crystal & space group & case & theory & remark & result \\
\hline
YMg$_{2}$As$_{2}$ & - & (11$\bar{2}$0)-oriented film, about 11 Å thick, orientation given in the ordered crystal's axes, with indium in place of the outermost magnesium & HISS+SOC & - & density of states within about 0.2 eV of the Fermi level 0.263 states/eV per atom \\
Ga$_{2}$Cu$_{2}$Y & P4/nmm & - & PBEsol & - & density of states within about 0.2 eV of the Fermi level 0.463 states/eV per atom \\
Rh$_{3}$Zr$_{3}$Hf$_{2}$ & Immm & (100) slab, 8.5 Å thin film & MGGAC & - & density of states within about 0.2 eV of the Fermi level 0.716 states/eV per atom \\
TlFe$_{2}$S$_{2}$ & I4/mmm & (100) slab, 3.6 Å thin film & r²SCAN & doubtful & density of states within about 0.2 eV of the Fermi level 0.869 states/eV per atom \\
Mo$_{6}$Nb & R$\bar{3}$m & (0001) slab, 12.7 Å thin film & SCAN+rVV10 & - & density of states within about 0.2 eV of the Fermi level 0.882 states/eV per atom \\
Cu$_{2}$Au & I4$_{1}$/amd & (001) slab, 23.0 Å thin film & v2-sregTM & - & density of states within about 0.2 eV of the Fermi level 0.302 states/eV per atom \\
WNi2Cu & P4/mmm & (110) surface, 5.6 Å film & MS0 & - & density of states within about 0.2 eV of the Fermi level 0.590 states/eV per atom \\
In$_{3}$Au$_{2}$IrY$_{3}$ & P$\bar{6}$2m & (10$\bar{1}$0) slab, 6.6 Å thin film & PBEsol & - & density of states within about 0.2 eV of the Fermi level 0.968 states/eV per atom \\
Sn$_{2}$Al$_{3}$CoZr$_{3}$ & P$\bar{6}$2m & (10$\bar{1}$0) slab, 6.0 Å thin film & HSE06 & doubtful & density of states within about 0.2 eV of the Fermi level 0.265 states/eV per atom \\
Al$_{3}$Ni$_{2}$Ta & P4/mmm & - & HISS+SOC & - & density of states within about 0.2 eV of the Fermi level 0.257 states/eV per atom \\
Al$_{2}$Co$_{3}$Ti & Cmmm & (010) slab, 18.3 Å thin film & PBEsol & - & density of states within about 0.2 eV of the Fermi level 0.629 states/eV per atom; spin polarisation near the Fermi level 10.78 %; largest spin moment on one atom 0.224 μB \\
InTi$_{2}$N & R3m & (11$\bar{2}$0) slab, 4.6 Å thin film & r²SCAN+SOC & - & density of states within about 0.2 eV of the Fermi level 0.449 states/eV per atom \\
Al$_{2}$Ni$_{2}$Ru$_{3}$Ti$_{3}$ & Amm2 & (010) slab, 6.2 Å thin film & HSEsol & - & density of states within about 0.2 eV of the Fermi level 0.518 states/eV per atom \\
SnAu$_{2}$Sb & R3m & (11$\bar{2}$0) slab, 6.2 Å thin film & HSE06 & - & density of states within about 0.2 eV of the Fermi level 0.388 states/eV per atom \\
In$_{3}$AuSr$_{2}$ & Cm & (010) slab, 9.7 Å thin film & mTASK & - & density of states within about 0.2 eV of the Fermi level 0.416 states/eV per atom \\
ZrAuGa & P-6m2 & - & optB88-vdW & - & density of states within about 0.2 eV of the Fermi level 0.322 states/eV per atom \\
YHfSb & P4/nmm & (100) surface, 8.5 Å film & TM & - & density of states within about 0.2 eV of the Fermi level 1.149 states/eV per atom \\
WV$_{2}$TiN$_{2}$ & Imm2 & (010) slab, 4.2 Å thin film & HSE06 & - & density of states within about 0.2 eV of the Fermi level 0.289 states/eV per atom \\
Zn$_{4}$Pt$_{2}$Ba & P4$_{2}$/mnm & (100) slab, 11.8 Å thin film & HSE06 & - & density of states within about 0.2 eV of the Fermi level 0.294 states/eV per atom \\
Ga$_{2}$CuPt$_{4}$La & R$\bar{3}$m & - & r²SCAN & - & density of states within about 0.2 eV of the Fermi level 0.384 states/eV per atom \\
In$_{2}$Pd & I4/mcm & - & BLYP & doubtful & density of states within about 0.2 eV of the Fermi level 0.370 states/eV per atom \\
Rh$_{3}$Mg$_{2}$Ge$_{2}$ & R$\bar{3}$m & (10$\bar{1}$1) slab, 7.2 Å thin film & r²SCAN+SOC & doubtful & density of states within about 0.2 eV of the Fermi level 0.582 states/eV per atom \\
NbTiSi & P$\bar{6}$2m & (10$\bar{1}$0) slab, 17.6 Å thin film & HSE06 & - & density of states within about 0.2 eV of the Fermi level 0.381 states/eV per atom \\
ZrCoGe & P4/nmm & - & LDA & - & density of states within about 0.2 eV of the Fermi level 0.927 states/eV per atom \\
Hf$_{6}$N$_{5}$ & C2/m & (110) slab, 9.1 Å thin film & r²SCAN+rVV10 & - & density of states within about 0.2 eV of the Fermi level 0.411 states/eV per atom \\
AlMnCr & I4mm & - & r²SCAN & - & density of states within about 0.2 eV of the Fermi level 0.500 states/eV per atom; mean Fermi velocity 3.360 10⁵ m/s \\
FeSc$_{5}$ & C2/m & (100) slab, 15.3 Å thin film & PBEsol & - & density of states within about 0.2 eV of the Fermi level 1.345 states/eV per atom \\
Bi$_{3}$Sn$_{2}$Au$_{4}$ & C2/m & (010) slab, 8.4 Å thin film & r²SCAN & - & density of states within about 0.2 eV of the Fermi level 0.436 states/eV per atom \\
Ta4FeRh & - & (101) film, about 8 Å thick, with Ru for the outermost Fe & SG4 & - & density of states within about 0.2 eV of the Fermi level 1.139 states/eV per atom \\
Sc$_{3}$Se$_{2}$S & Immm & (100) slab, 5.6 Å thin film & r²SCAN+SOC & - & density of states within about 0.2 eV of the Fermi level 0.563 states/eV per atom \\
TiHf$_{4}$N$_{5}$ & I4/m & (001) slab, 8.9 Å thin film & PBEsol & - & density of states within about 0.2 eV of the Fermi level 0.468 states/eV per atom \\
Pt$_{2}$Mg$_{5}$Ba & Immm & - & r²SCAN & - & density of states within about 0.2 eV of the Fermi level 0.522 states/eV per atom \\